First-principles data

r²SCAN with semicore states predicts that an In atom (bonded to 5 O at 2.11 to 2.22 Å) in amorphous indium gallium oxide with an atomic In:Ga ratio of 3:1 (defect-free quenched configuration #6) (remark: such values missed their lab check, which had only other elements; a learned potential made the glass) has a quadrupole coupling C_Q of ¹¹⁵In of 232 MHz. r2SCAN meta-GGA predicts that an In atom (bonded to 5 O; 3.07 Å from the defect) (the lower in coupling of 2 such) at interstitial H (charge -1; as H on metal; nearest metals Ga at 1.7 Å, Ga at 2.0 Å, In at 3.1 Å, In at 3.1 Å and In at 3.3 Å) in amorphous indium gallium oxide with an atomic In:Ga ratio of 1:1 (remark: such values missed their lab check, which had only other elements; a learned potential made the glass; usually not the lowest form at this charge) has a quadrupole coupling C_Q of ¹¹⁵In of -262 MHz and a field-gradient asymmetry η of 0.84. LAK on r²SCAN geometries predicts that an In atom (bonded to 5 O; 3.76 Å from the defect) at an O vacancy (charge 0; the missing O was bonded to 1 In, 1 Ga and 1 Zn; nearest metals Ga at 1.6 Å, In at 1.6 Å, Zn at 2.0 Å, In at 3.3 Å and Zn at 3.4 Å) in a-InGaZnO (In:Ga:Zn = 2:1:2) (remark: such values missed their lab check, which had only other elements; a learned potential made the glass) has a quadrupole coupling C_Q of ¹¹⁵In of -152 MHz. LAK on r²SCAN geometries predicts that an In atom (bonded to 5 O; 3.20 Å from the defect) at an O vacancy (charge +2; the missing O was bonded to 3 In; nearest metals In at 2.2 Å, In at 2.3 Å, In at 2.4 Å, In at 3.1 Å and In at 3.2 Å) in amorphous In2O3 (remark: such values missed their lab check, which had only other elements; a learned potential made the glass) has a quadrupole coupling C_Q of ¹¹⁵In of -286 MHz. HSE06 on r²SCAN geometries gives an In atom (bonded to 5 O; 2.75 Å from the defect) at an O vacancy holding one H (charge +1; as H on metal; the missing O was bonded to 3 In and 1 Ga; nearest metals Ga at 1.8 Å, In at 2.2 Å, In at 2.5 Å, In at 2.8 Å and In at 3.6 Å) in amorphous In-Ga-Zn oxide (In:Ga:Zn = 10:1:1) (remark: such values missed their lab check, which had only other elements; a learned potential made the glass; the structure isn't a minimum in HSE06) a quadrupole coupling C_Q of ¹¹⁵In of -201 MHz. r2SCAN meta-GGA predicts that an In atom (bonded to 6 O; 3.72 Å from the defect) at interstitial H (charge -1; as a hydroxyl; nearest metals Zn at 2.6 Å, In at 2.8 Å, Ga at 2.8 Å, In at 2.8 Å and Zn at 2.9 Å) in a-InGaZnO (In:Ga:Zn = 3:1:2) (remark: such values missed their lab check, which had only other elements; a learned potential made the glass; it may ionize in a larger cell; metals trap two of the electrons, and in HSE06 such forms are almost never as stable as charge +1) has a quadrupole coupling C_Q of ¹¹⁵In of 189 MHz and a field-gradient asymmetry η of 0.03. r2SCAN meta-GGA predicts that an In atom (bonded to 6 O; 3.95 Å from the defect) at an O vacancy holding one H (charge -1; as H on metal; the missing O was bonded to 1 In, 1 Ga and 1 Zn; nearest metals Ga at 1.6 Å, In at 1.9 Å, Zn at 1.9 Å, Ga at 3.2 Å and In at 3.5 Å) in a-InGaZnO$_{4}$ (cooling rate 3 K/ps) (remark: such values missed their lab check, which had only other elements; a learned potential made the glass; metals trap two of the electrons, and in HSE06 such forms are almost never as stable as charge +1; includes a lasting rearrangement of the glass; the sign means little, as η is near 1) has a quadrupole coupling C_Q of ¹¹⁵In of 111 MHz and a field-gradient asymmetry η of 0.98. r2SCAN meta-GGA gives an In atom (neighbours O at 2.18, 2.23, 2.24, 2.25 and 2.30 Å; H at 1.77 Å; nearest metal Zn at 2.96 Å; 1.77 Å from the defect) at interstitial H (charge -1; as H on metal; nearest metals In at 1.8 Å, In at 1.9 Å, In at 2.8 Å, Ga at 3.1 Å and In at 3.5 Å) in a-InGaZnO (In:Ga:Zn = 5:1:6) (remark: such values missed their lab check, which had only other elements; a learned potential made the glass; usually not the lowest form at this charge; includes a lasting rearrangement of the glass) a quadrupole coupling C_Q of ¹¹⁵In of -229 MHz and a field-gradient asymmetry η of 0.43. r²SCAN with semicore states gives an In atom (bonded to 5 O at 2.06 to 2.24 Å) in amorphous indium zinc oxide with an atomic In:Zn ratio of 2:1 (defect-free quenched configuration #4) (remark: such values missed their lab check, which had only other elements; a learned potential made the glass) a quadrupole coupling C_Q of ¹¹⁵In of 388 MHz. LAK on r²SCAN geometries gives an In atom (bonded to 6 O; 3.82 Å from the defect) at an O vacancy holding two H (charge 0; as two H on metals; the missing O was bonded to 2 In and 1 Ga; nearest metals Ga at 1.9 Å, Ga at 2.7 Å, In at 2.9 Å, Ga at 3.2 Å and In at 3.3 Å) in amorphous indium gallium oxide with an atomic In:Ga ratio of 1:2 (remark: such values missed their lab check, which had only other elements; a learned potential made the glass) a quadrupole coupling C_Q of ¹¹⁵In of -180 MHz. HSE06 on r²SCAN geometries gives an In atom (with a share of the trapped electrons; neighbours O at 2.16, 2.24, 2.26, 2.48 and 2.49 Å; nearest metal Ga at 2.72 Å; 2.92 Å from the defect) at interstitial H (charge -1; as a hydroxyl; nearest metals Ga at 2.3 Å, Ga at 2.4 Å, In at 2.5 Å, Ga at 2.6 Å and In at 2.9 Å) in a-InGaZnO (In:Ga:Zn = 1:2:1) (remark: such values missed their lab check, which had only other elements; a learned potential made the glass; metals trap two of the electrons, and in HSE06 such forms are almost never as stable as charge +1; includes a lasting rearrangement of the glass) a quadrupole coupling C_Q of ¹¹⁵In of -281 MHz and a field-gradient asymmetry η of 0.22. LAK on r²SCAN geometries predicts that an In atom (bonded to 6 O; 3.32 Å from the defect) at an O vacancy with one H 2.1 Å away (charge -1; as H on metal; the missing O was bonded to 3 In; the metals nearest to the vacant site are In at 1.7 Å, In at 1.8 Å, In at 2.2 Å, In at 3.6 Å and In at 3.9 Å) in amorphous indium zinc oxide with an atomic In:Zn ratio of 5:1 (remark: such values missed their lab check, which had only other elements; a learned potential made the glass; the structure isn't a minimum in HSE06; metals trap two of the electrons, and in HSE06 such forms are almost never as stable as charge +1) has a quadrupole coupling C_Q of ¹¹⁵In of 276 MHz. r²SCAN with semicore states gives an In atom (bonded to 6 O at 2.08 to 2.65 Å) in a-InGaZnO (In:Ga:Zn = 3:1:1) (defect-free quenched configuration #6) (remark: such values missed their lab check, which had only other elements; a learned potential made the glass) a quadrupole coupling C_Q of ¹¹⁵In of -276 MHz. HSE06 on r²SCAN geometries gives an In atom (with a share of the trapped electrons; neighbours O at 2.12, 2.21 and 2.28 Å; nearest metal In at 3.28 Å; 3.05 Å from the defect) at an O vacancy holding one H (charge -1; as H on metal; the missing O was bonded to 2 In and 1 Ga; nearest metals Ga at 1.9 Å, In at 2.2 Å, In at 2.3 Å, In at 3.0 Å and In at 3.6 Å) in amorphous indium gallium oxide with an atomic In:Ga ratio of 2:1 (remark: such values missed their lab check, which had only other elements; a learned potential made the glass; it may ionize in a larger cell; metals trap two of the electrons, and in HSE06 such forms are almost never as stable as charge +1; includes a lasting rearrangement of the glass) a quadrupole coupling C_Q of ¹¹⁵In of -304 MHz and a field-gradient asymmetry η of 0.80. r²SCAN with semicore states gives an In atom (bonded to 4 O at 1.98 to 2.14 Å) in amorphous indium zinc oxide with an atomic In:Zn ratio of 1:5 (defect-free quenched configuration #5) (remark: such values missed their lab check, which had only other elements; a learned potential made the glass; the sign means little, as η is near 1) a quadrupole coupling C_Q of ¹¹⁵In of -315 MHz. HSE06 on r²SCAN geometries predicts that an In atom (bonded to 5 O; 3.37 Å from the defect) at interstitial H (charge -1; as H on metal; nearest metals In at 1.9 Å, Ga at 1.9 Å, Zn at 2.6 Å, Ga at 2.8 Å and Zn at 3.1 Å) in a-InGaZnO (In:Ga:Zn = 1:4:1) (remark: such values missed their lab check, which had only other elements; a learned potential made the glass; usually not the lowest form at this charge; includes a lasting rearrangement of the glass) has a quadrupole coupling C_Q of ¹¹⁵In of -166 MHz. r2SCAN meta-GGA gives an In atom (bonded to 5 O; 3.02 Å from the defect) at an O vacancy holding one H (charge +1; as H on metal; the missing O was bonded to 1 In and 2 Ga; nearest metals Ga at 1.7 Å, Ga at 2.2 Å, In at 2.3 Å, In at 3.0 Å and Zn at 3.4 Å) in a-InGaZnO (In:Ga:Zn = 2:1:1) (remark: such values missed their lab check, which had only other elements; a learned potential made the glass; the sign means little, as η is near 1) a quadrupole coupling C_Q of ¹¹⁵In of -194 MHz and a field-gradient asymmetry η of 0.97. LAK on r²SCAN geometries predicts that an In atom (bonded to 4 O; to 5 O without the defect; 2.30 Å from the defect) at an O vacancy (charge +2; the missing O was bonded to 1 In, 1 Ga and 1 Zn; nearest metals Zn at 1.7 Å, Ga at 1.9 Å, In at 2.3 Å, Ga at 3.5 Å and Ga at 3.8 Å) in a-InGaZnO (In:Ga:Zn = 2:3:1) (remark: such values missed their lab check, which had only other elements; a learned potential made the glass) has a quadrupole coupling C_Q of ¹¹⁵In of 460 MHz. HSE06 on r²SCAN geometries gives an In atom (bonded to 5 O; 3.41 Å from the defect) at an O vacancy (charge 0; the missing O was bonded to 1 In and 2 Zn; nearest metals In at 1.2 Å, Zn at 1.8 Å, Zn at 1.8 Å, In at 3.4 Å and Zn at 3.5 Å) in amorphous In-Zn oxide (In:Zn = 1:1) (remark: such values missed their lab check, which had only other elements; a learned potential made the glass) a quadrupole coupling C_Q of ¹¹⁵In of -155 MHz. LAK on r²SCAN geometries gives an In atom (bonded to 5 O at 2.08 to 2.20 Å) in a-InGaZnO (In:Ga:Zn = 3:2:1) (defect-free quenched configuration #3) (remark: such values missed their lab check, which had only other elements; a learned potential made the glass) a quadrupole coupling C_Q of ¹¹⁵In of 220 MHz. HSE06 on r²SCAN geometries predicts that an In atom (bonded to 5 O; 2.84 Å from the defect) at interstitial H (charge +1; as a hydroxyl; nearest metals Zn at 2.3 Å, Zn at 2.5 Å, In at 2.8 Å, In at 2.8 Å and In at 3.0 Å) in amorphous In-Zn oxide (In:Zn = 1:3) (remark: such values missed their lab check, which had only other elements; a learned potential made the glass; includes a lasting rearrangement of the glass; the sign means little, as η is near 1) has a quadrupole coupling C_Q of ¹¹⁵In of 199 MHz. LAK on r²SCAN geometries gives an In atom (with a share of the trapped electrons; neighbours O at 2.16, 2.18, 2.19 and 2.27 Å; nearest metal In at 2.83 Å; 2.3 Å from the defect) at an O vacancy holding one H (charge -1; as H on metal; the missing O was bonded to 3 In and 1 Zn; nearest metals In at 1.9 Å, Zn at 2.2 Å, In at 2.3 Å, In at 2.5 Å and Ga at 3.2 Å) in a-InGaZnO (In:Ga:Zn = 4:1:1) (remark: such values missed their lab check, which had only other elements; a learned potential made the glass; it may ionize in a larger cell; metals trap two of the electrons, and in HSE06 such forms are almost never as stable as charge +1) a quadrupole coupling C_Q of ¹¹⁵In of -269 MHz and a field-gradient asymmetry η of 0.76. r²SCAN with semicore states predicts that an In atom (bonded to 6 O at 2.07 to 2.64 Å) in amorphous In-Ga-Zn oxide (In:Ga:Zn = 5:1:3) (defect-free, quenched sample 6) (remark: such values missed their lab check, which had only other elements; a learned potential made the glass) has a quadrupole coupling C_Q of ¹¹⁵In of 256 MHz.